Task: estimate the r²SCAN+rVV10 result for SiSeS (P2_1/c, No. 14).
Answer: binding energy of a hydrogen-like donor 269.3 meV, orbital radius of a hydrogen-like donor 4.4 Å and static permittivity that screens a point charge 6.1

Q: What does r2SCAN give for α-Mg2GeO4?
A: The binding energy of a hydrogen-like donor is 131.0 meV, the orbital radius of a hydrogen-like donor is 7.5 Å and the static permittivity that screens a point charge is 7.4.

Q: What does r2SCAN give for GaNa3S3 (P2_1/c, No. 14)?
A: The binding energy of a hydrogen-like donor is 65.6 meV, the orbital radius of a hydrogen-like donor is 12.0 Å and the static permittivity that screens a point charge is 9.5.

Task: estimate the r2SCAN result for K2GeAs2 (Ibam).
Answer: binding energy of a hydrogen-like donor 204.6 meV, orbital radius of a hydrogen-like donor 3.8 Å and static permittivity that screens a point charge 10.1

Task: estimate the r²SCAN+rVV10 result for Al2ZnS4 (I-4, No. 82).
Answer: binding energy of a hydrogen-like donor 136.0 meV, orbital radius of a hydrogen-like donor 7.1 Å and static permittivity that screens a point charge 7.4

Task: estimate the r2SCAN result for wurtzite-stannite CdCu2SiS4.
Answer: binding energy of a hydrogen-like donor 39.6 meV, orbital radius of a hydrogen-like donor 19.8 Å and static permittivity that screens a point charge 9.2

Task: estimate the r2SCAN result for chalcopyrite MgSiAs2.
Answer: binding energy of a hydrogen-like donor 42.2 meV, orbital radius of a hydrogen-like donor 15.7 Å and static permittivity that screens a point charge 10.9

Task: estimate the r²SCAN+rVV10 result for Zn5Se4S (R3m).
Answer: binding energy of a hydrogen-like donor 24.0 meV, orbital radius of a hydrogen-like donor 32.5 Å and static permittivity that screens a point charge 9.2

Q: What does r2SCAN give for Ba5Ta4O15 (P-3m1)?
A: The binding energy of a hydrogen-like donor is 34.3 meV, the orbital radius of a hydrogen-like donor is 5.89 Å and the static permittivity that screens a point charge is 36.4.

Task: estimate the r²SCAN+rVV10 result for SnKAs (P6_3mc, No. 186).
Answer: binding energy of a hydrogen-like donor 13.0 meV, orbital radius of a hydrogen-like donor 50.1 Å and static permittivity that screens a point charge 11.0

Q: What does r²SCAN+rVV10 give for InSc3S6 (R3, No. 146)?
A: The binding energy of a hydrogen-like donor is 45.8 meV, the orbital radius of a hydrogen-like donor is 7.4 Å and the static permittivity that screens a point charge is 20.2.

Q: What does r²SCAN+rVV10 give for γ-In2Se3?
A: The binding energy of a hydrogen-like donor is 15.3 meV, the orbital radius of a hydrogen-like donor is 38.9 Å and the static permittivity that screens a point charge is 12.1.

Q: What does r²SCAN+rVV10 give for GaSiTe (R-3m, No. 166)?
A: The binding energy of a hydrogen-like donor is 33.0 meV, the orbital radius of a hydrogen-like donor is 20.5 Å and the static permittivity that screens a point charge is 10.5.

Task: estimate the r²SCAN+rVV10 result for CdMg2Te3 (Cc, No. 9).
Answer: binding energy of a hydrogen-like donor 39.2 meV, orbital radius of a hydrogen-like donor 22.6 Å and static permittivity that screens a point charge 8.1

Task: estimate the r²SCAN+rVV10 result for HgSr2Se3 (Cc, No. 9).
Answer: binding energy of a hydrogen-like donor 7.9 meV, orbital radius of a hydrogen-like donor 42.7 Å and static permittivity that screens a point charge 21.1

Q: What does r²SCAN+rVV10 give for orthorhombic perovskite HfBaS3?
A: The binding energy of a hydrogen-like donor is 2.9 meV, the orbital radius of a hydrogen-like donor is 56.6 Å and the static permittivity that screens a point charge is 44.4.

Task: estimate the r2SCAN result for Zr3Ca2O8 (C2/m, No. 12).
Answer: binding energy of a hydrogen-like donor 129.9 meV, orbital radius of a hydrogen-like donor 3.75 Å and static permittivity that screens a point charge 15.9

Task: estimate the r2SCAN result for wurtz-kesterite SnZnLi2S4.
Answer: binding energy of a hydrogen-like donor 127.3 meV, orbital radius of a hydrogen-like donor 7.8 Å and static permittivity that screens a point charge 7.4

Task: estimate the r²SCAN+rVV10 result for wurtzite CdTe (P63mc).
Answer: binding energy of a hydrogen-like donor 13.1 meV, orbital radius of a hydrogen-like donor 54.3 Å and static permittivity that screens a point charge 10.1

Q: What does r2SCAN give for LaSbO4 (P2_1/c, No. 14)?
A: The binding energy of a hydrogen-like donor is 50.4 meV, the orbital radius of a hydrogen-like donor is 9.6 Å and the static permittivity that screens a point charge is 15.1.

Task: estimate the r2SCAN result for Mg4Sb2O9 (P-1, No. 2).
Answer: binding energy of a hydrogen-like donor 90.7 meV, orbital radius of a hydrogen-like donor 8.4 Å and static permittivity that screens a point charge 9.4

Task: estimate the r²SCAN+rVV10 result for GaNaTe2 (I-42d, No. 122).
Answer: binding energy of a hydrogen-like donor 40.5 meV, orbital radius of a hydrogen-like donor 19.1 Å and static permittivity that screens a point charge 9.3

Q: What does r2SCAN give for InTlS2-III (P6_3/mmc, No. 194)?
A: The binding energy of a hydrogen-like donor is 4.6 meV, the orbital radius of a hydrogen-like donor is 47.1 Å and the static permittivity that screens a point charge is 33.6.

Task: estimate the r²SCAN+rVV10 result for ordered Mg0.5Zn0.5Se (P-4m2, No. 115).
Answer: binding energy of a hydrogen-like donor 39.8 meV, orbital radius of a hydrogen-like donor 22.7 Å and static permittivity that screens a point charge 8.0

Q: What does r²SCAN+rVV10 give for Ga2HgTe4 (I-42m, No. 121)?
A: The binding energy of a hydrogen-like donor is 7.5 meV, the orbital radius of a hydrogen-like donor is 65.7 Å and the static permittivity that screens a point charge is 14.5.

Task: estimate the r2SCAN result for GaAg2BS4 (I-4, No. 82).
Answer: binding energy of a hydrogen-like donor 36.1 meV, orbital radius of a hydrogen-like donor 21.3 Å and static permittivity that screens a point charge 9.4

Task: estimate the r²SCAN+rVV10 result for ZnIn2Se4 (I-4).
Answer: binding energy of a hydrogen-like donor 19.9 meV, orbital radius of a hydrogen-like donor 35.5 Å and static permittivity that screens a point charge 10.2

Q: What does r²SCAN+rVV10 give for ordered MgTe0.75Se0.25 (I-42m, No. 121)?
A: The binding energy of a hydrogen-like donor is 70.7 meV, the orbital radius of a hydrogen-like donor is 14.3 Å and the static permittivity that screens a point charge is 7.1.

Q: What does r2SCAN give for ordered Hg0.5Zn0.5Se (I-42d, No. 122)?
A: The binding energy of a hydrogen-like donor is 2.4 meV, the orbital radius of a hydrogen-like donor is 180.7 Å and the static permittivity that screens a point charge is 16.6.

Q: What does r2SCAN give for ordered Mg0.8Zn0.2Se (Cmc2_1, No. 36)?
A: The binding energy of a hydrogen-like donor is 59.9 meV, the orbital radius of a hydrogen-like donor is 16.7 Å and the static permittivity that screens a point charge is 7.2.

Q: What does r2SCAN give for chalcopyrite CdGeP2 (I-42d, No. 122)?
A: The binding energy of a hydrogen-like donor is 8.2 meV, the orbital radius of a hydrogen-like donor is 66.5 Å and the static permittivity that screens a point charge is 13.2.

Q: What does r²SCAN+rVV10 give for ordered Mg0.75Zn0.25Te (Pmm2, No. 25)?
A: The binding energy of a hydrogen-like donor is 45.3 meV, the orbital radius of a hydrogen-like donor is 20.0 Å and the static permittivity that screens a point charge is 8.0.